DFT results

Ca2CuO2F2 [I4/mmm], at T = 600 K / DFT-r2SCAN / lattice thermal conductivity: 3.8 W/(m K) / isotopically pure lattice thermal conductivity: 3.8 W/(m K) / lattice thermal conductivity in 100 nm grains: 3.3 W/(m K) / lattice thermal diffusivity: 1.2 mm²/s / isochoric heat capacity: 3.20 MJ/(m³ K) / heat capacity weighted anharmonic linewidth percent of frequency: 7.0
Zn2TeO5 [C2/c] / DFT-r2SCAN / nearest neighbours (Te–O): 1.90 Å / nearest neighbours (Zn–O): 1.94 Å
YVOSe2 [C2/m] / DFT-HSE06 / electronic permittivity: 9.12 / refractive index: 3.02 / birefringence: 0.399 / reflectance below the gap: 0.253 / electronic polarisability: 15.7 Å³ per formula unit
Na5Zr2F13 [C2/m] / DFT-r2SCAN / rms displacement along one axis at 298 K (Na): 0.127 Å / rms displacement along one axis at 298 K (Zr): 0.086 Å / rms displacement along one axis at 298 K (F): 0.132 Å
Sb2AsSe2 [C2/m], electrons / r2SCAN with spin–orbit coupling (remark: The undoped crystal's own electrons and holes change the coefficient by 10 μV/K or more up to 10¹⁸ per cm³ at 300 K, up to 10¹⁹ at 600 K and up to 10²⁰ at 900 K, and the second set's often at heavier doping and lower temperature too. Those values hang on the gap, and on giving electrons and holes the same relaxation time. r2SCAN usually makes a gap too narrow. HSE06 gives these bands a gap of 0.29 eV) / highest power factor over relaxation time (300 K): 5.4 ×10¹⁰ W/(m K² s) / highest power factor over relaxation time (600 K): 19 ×10¹⁰ W/(m K² s) / highest power factor over relaxation time (900 K): 39 ×10¹⁰ W/(m K² s)
TiGeO4 [I-4m2], holes / HSE06 with spin–orbit coupling / Seebeck coefficient at 300 K (doping 1e+18 per cm³): 635 μV/K / Seebeck coefficient at 300 K (doping 1e+19 per cm³): 438 μV/K / Seebeck coefficient at 300 K (doping 1e+20 per cm³): 248 μV/K / Seebeck coefficient at 300 K (doping 1e+21 per cm³): 105 μV/K
dicalcium germanide (Ca2Ge) [Pnma] / DFT-r2SCAN / electron Frohlich coupling: 0.538 / electron polaron binding: 12 meV / electron polaron mass: 0.32 m_e / hole Frohlich coupling: 0.705 / hole polaron binding: 16 meV / hole polaron mass: 0.45 m_e
Ba2BiScO5 [Cmc21] / DFT-r2SCAN / largest electrons' part of the Pockels coefficient: 0.77 pm/V
InAl2N3 [Cmc21], p-type carriers / HSE06 with spin–orbit coupling / Seebeck coefficient at 600 K (doping 1e+18 per cm³): 797 μV/K / Seebeck coefficient at 600 K (doping 1e+19 per cm³): 599 μV/K / Seebeck coefficient at 600 K (doping 1e+20 per cm³): 404 μV/K / Seebeck coefficient at 600 K (doping 1e+21 per cm³): 220 μV/K
rock-salt sodium fluoride, at T = 300 K / DFT-r2SCAN / frequency below which heat is carried (50%): 152 cm-1 / frequency below which heat is carried (90%): 237 cm-1
Ag6TiF12 [R-3] / DFT-r2SCAN (remark: may be too low, without LO-TO splitting) / highest phonon frequency: 589 cm-1
pilsenite (Bi4Te3) [R-3m], electrons / r2SCAN with spin–orbit coupling (remark: The undoped crystal's own electrons and holes change the coefficient by 10 μV/K or more up to 10¹⁹ per cm³ at 300 K, up to 10²⁰ at 600 K and up to 10²⁰ at 900 K, and the second set's often at heavier doping and lower temperature too. Those values hang on the overlap, and on giving electrons and holes the same relaxation time. r2SCAN can close a real gap) / Seebeck coefficient at 900 K (doping 1e+18 per cm³): -55 μV/K / Seebeck coefficient at 900 K (doping 1e+19 per cm³): -60 μV/K / Seebeck coefficient at 900 K (doping 1e+20 per cm³): -101 μV/K / Seebeck coefficient at 900 K (doping 1e+21 per cm³): -94 μV/K
hafnium disulphide (HfS2) [R-3m] / r2SCAN+rVV10 and r2SCAN / strongest infrared line: 156 cm-1 / strongest infrared line's intensity: 1770 km/mol / total infrared intensity: 1846 km/mol / highest polar longitudinal frequency: 328 cm-1
Cd4Te3Se [R3m], electrons / HSE06 with spin–orbit coupling / Seebeck coefficient at 300 K (doping 1e+18 per cm³): -215 μV/K / Seebeck coefficient at 300 K (doping 1e+19 per cm³): -73 μV/K / Seebeck coefficient at 300 K (doping 1e+20 per cm³): -22 μV/K
hexagonal BaTiS3 [P63/mmc] / DFT-r2SCAN (remark: has imaginary modes; may be too low, without LO-TO splitting) / highest phonon frequency: 424 cm-1
chromium metal (Cr) [Im-3m], at T = 600 K / DFT-r2SCAN / cubic forces at classical thermal displacements percent of harmonic: 12 / four phonon percent of heat carrying phonons scattering: 22 / tunnelling percent of conductivity: 0.00
Ba4Zr3O10 [I4/mmm], p-type carriers / r2SCAN with spin–orbit coupling / Seebeck coefficient at 600 K (doping 1e+18 per cm³): 812 μV/K / Seebeck coefficient at 600 K (doping 1e+19 per cm³): 614 μV/K / Seebeck coefficient at 600 K (doping 1e+20 per cm³): 415 μV/K / Seebeck coefficient at 600 K (doping 1e+21 per cm³): 218 μV/K
kieserite-type MgSeO4·H2O [C2/c] / DFT-r2SCAN (remark: without LO-TO splitting) / highest zone-center phonon frequency: 3304 cm⁻¹
SrMnRhO6 [P312], at T = 300 K / DFT-r2SCAN / lattice thermal conductivity: 6.4 W/(m K) / isotopically pure lattice thermal conductivity: 6.4 W/(m K) / lattice thermal conductivity in 100 nm grains: 4.9 W/(m K) / lattice thermal diffusivity: 2.7 mm²/s / isochoric heat capacity: 2.39 MJ/(m³ K) / heat capacity weighted anharmonic linewidth percent of frequency: 1.4
K4ZnP2 [R-3m], at T = 300 K / r2SCAN+rVV10 / frequency below which heat is carried (50%): 39 cm-1 / frequency below which heat is carried (90%): 91 cm-1
MgBeSe2 [Cm] / DFT-r2SCAN / largest Pockels coefficient: 0.85 pm/V / largest n3r: 9.33 pm/V / largest n3r over the permittivity along the field: 1.18 pm/V
TiP-type hafnium monophosphide / PBEsol with spin–orbit coupling / plasma energy: 2.9 eV / root mean square Fermi speed: 0.50 ×10⁶ m/s / coupling weighted logarithmic mean phonon energy: 17 meV / coupling weighted root mean square phonon energy: 25 meV / lambda times mean square phonon energy: 120 meV² / phonon energy below which half of lambda lies: 15 meV
Ca2GaSbSe5 [Cmc21] / r2SCAN+rVV10 (remark: without LO-TO splitting) / highest zone-center phonon frequency: 294 cm⁻¹
BaPt2P3 [P21/c], at T = 600 K / DFT-r2SCAN / frequency below which heat is carried (50%): 42 cm-1 / frequency below which heat is carried (90%): 148 cm-1